Simulation summary

1. amorphous-phase SiO2, θ(F) = 4.1 nm⁻², ligand transfer F* + Si(CH3)3(NMe2) → NMe2* + SiF(CH3)3, which hands NMe2 to a top Si atom (originally bonded to 3 O and 1 F), periodic surface cell, 1.45 nm² in area: RPBE//r2SCAN+rVV10 (remark: not checked against measurements; one patch of a glass that a learned potential made; the surface is metastable, as it has a lower form) energy of adsorption before the reaction step (negative if bound) 0.53 eV, ΔEr from isolated reactants to desorbed products -0.30 eV, energy of reaction from the isolated reactants to the adsorbed products, without desorption 0.53 eV, desorption energy of the product molecule -0.83 eV
2. Si(111):H, reaction GeCl2(g) + H* → GeHCl2* (insertion in a surface bond) at a surface Si atom, slab model with a 1.15 nm² lateral cell: rev-vdW-DF2//r2SCAN+rVV10 (remark: not checked against measurements) energy of adsorption before reaction, with negative values for bound states -0.40 eV, reaction energy relative to the separated reactants -0.67 eV
3. bare a-HfO2 slab, etch step SF6(g) → F (on 1 Hf) + SF5 (on 1 Hf and 1 O) (SF6 breaking its S-F bond), periodic surface cell, 1.19 nm² in area: rev-vdW-DF2//r2SCAN+rVV10 (remark: not checked against measurements; one patch of a glass that a learned potential made) energy of adsorption before the reaction step (negative if bound) -0.35 eV, reaction energy from the separated reactants to the product -1.70 eV, reaction energy of the same dissociation from separated reactants to the lowest-energy product found (bonding may differ from the equation) -1.99 eV
4. Ge(110):H with one H per top Ge, etch step (*Ge)(*GeH)2GeI + I(g) → (*GeH)2GeI2 + *Ge• (I• breaking the Ge-Ge back bond), periodic surface cell, 1.36 nm² in area: RPBE//r2SCAN+rVV10 (remark: not checked against measurements; without the halogen atom's spin-orbit coupling) energy of adsorption before the reaction step (negative if bound) -0.32 eV, reaction energy from the separated reactants to the product -0.30 eV
5. clean α-Al2O3(0001), ligand transfer O* + Hacnac → O-H* + acnac* (acnac = 4-iminopent-2-en-2-olate), which hands acnac to a top Al atom (originally bonded to 3 O), periodic surface cell, 1.37 nm² in area: ωB97M-V//r2SCAN+rVV10 (remark: not checked against measurements) energy of adsorption before the reaction step (negative if bound) -2.55 eV, reaction energy from the separated reactants to the product -2.94 eV, energy change of reaction from isolated reactants to product, with the surface in its lowest-energy structure found -3.14 eV
6. β-Si3N4(0001) (NH2: 6.0/nm², NH: 6.0/nm²), reaction N-H* + Ge(OMe)4 → N-Ge(OMe)3* + MeOH (first ligand exchange), simulation box cross-sectional area: 1.50 nm2: HSE06-D3(BJ)//r2SCAN+rVV10 (remark: not checked against measurements) energy change on reactant adsorption (adsorbed minus separated) -0.78 eV, ΔE from infinitely separated reactants to infinitely separated products -0.53 eV, E_rxn at the preferred site among those considered (non-interacting reactants to non-interacting products) -0.61 eV, E(adsorbed products before desorption) − E(separated reactants) -0.78 eV, desorption energy of the gaseous byproduct 0.25 eV
7. α-AlF3(01-12) at its sixfold-coordinated site, ligand transfer F* + HI → I* + HF, which hands I to a top Al atom (originally bonded to 6 F), periodic surface cell, 1.92 nm² in area: rev-vdW-DF2//r2SCAN+rVV10 (remark: not checked against measurements) energy of adsorption before the reaction step (negative if bound) -0.70 eV, ΔEr from isolated reactants to desorbed products 0.51 eV, energy of reaction from the isolated reactants to the adsorbed products, without desorption -0.88 eV, desorption energy of the product molecule 1.39 eV
8. Si0.5Ge0.5(100) with Si–OH and Ge–H on every dimer, alternating between the two sides of the row, etch step (*Ge)2(*GeH)Si(OH) + H2O(g) → (*Ge)2Si(OH)2 + *GeH2 (H2O breaking the Si-Ge dimer bond), central Si with r(Si–O) = 1.66 Å and r(Si–Ge) = 2.39, 2.39, 2.46 Å before reaction, scissile bond 2.46 Å, A_cell = 1.22 nm²: HSE06-D3(BJ)//r2SCAN+rVV10 with a ωB97M-V cluster correction (remark: not checked against measurements; one random arrangement of the alloy) energy change on adsorption of the intact reactant (negative if bound) -0.54 eV, reaction energy from separated reactants to product -1.00 eV
9. amorphous AlOF, ligand transfer F* + HCOOH → HCOO* + HF, which hands HCOO to a top Al atom (originally bonded to 4 F and 2 O), periodic surface cell, 1.39 nm² in area: rev-vdW-DF2//r2SCAN+rVV10 (remark: not checked against measurements; one site of one small amorphous model; other bonds change too; the starting site has a lower form) energy of adsorption before the reaction step (negative if bound) -1.86 eV, energy of reaction from the isolated reactants to the adsorbed products, without desorption -0.17 eV
10. (000-1) face of 4H-SiC with one hydrogen atom bonded to every surface carbon atom, etch step (*Si)3CH + HF(g) → (*Si)3CF + H2(g) (HF replacing H), simulation box with 0.98 nm² in-plane area: HSE06-D3(BJ)//r2SCAN+rVV10 with a ωB97M-V cluster correction (remark: not checked against measurements; on the hexagonally stacked one of this polytype's two terraces) energy change on adsorption of the intact reactant (negative if bound) -0.18 eV, relative energy of the separated products (separated reactants = 0) 1.49 eV, ΔE_rxn from isolated reactants to adsorbed products (before desorption) 1.41 eV, desorption energy E_des of the volatile product 0.07 eV
11. LiF(100) slab, ligand transfer F* + SOCl2 → Cl* + SOFCl, which hands Cl to a top Li atom (originally bonded to 5 F), periodic surface cell, 1.18 nm² in area: r2SCAN+rVV10 (remark: not checked against measurements) energy of adsorption before the reaction step (negative if bound) -0.44 eV, ΔEr from isolated reactants to desorbed products 0.24 eV, energy of reaction from the isolated reactants to the adsorbed products, without desorption -0.23 eV, desorption energy of the product molecule 0.47 eV